Computed values

compound & symmetry & case & theory & remark & energy of formation [eV] \\
\hline
Mg5GaSn & P4/mmm & neutral Ga-on-Sn antisite, 28-atom cell, from the pure elements & HSE06 & doubtful: it includes the strain energy of another functional's geometry & 0.22 \\